Computed values

[HSE06 hybrid DFT] O20 Sn7 Ti3 in Cmmm, #65, carriers: electrons: HSE06 minimum same-k energy spacing from the lowest conduction band to the next near the conduction band minimum (up to 5 eV) = 0.23 eV
[HSE06 hybrid DFT] Al1 Ga1 Sb2 in P-4m2, #115: HSE06 minimum same-k energy spacing from the lowest conduction band to the next near the conduction band minimum (up to 5 eV) = 0.52 eV